{"compound": "WIrCoCu", "space_group": "F-43m", "method": "SevenNet-l3i5 (machine-learned potential)", "volume [Å³ per atom]": 13.5}